r2SCAN+rVV10 run on orthorhombic Li₂AsF (Cmcm), spin polarisation off finished: E_f = -1.54 eV atom⁻¹
r2SCAN+rVV10 run on trigonal CPN₃ (P3) finished: E_f = -0.01 eV atom⁻¹
r2SCAN+U run on orthorhombic NiWSiO₆ (Pna2₁) finished: E_f = -2.25 eV atom⁻¹
DFT-r2SCAN run on orthorhombic BaB₃C₂N (Pmma) finished: E_f = -0.47 eV atom⁻¹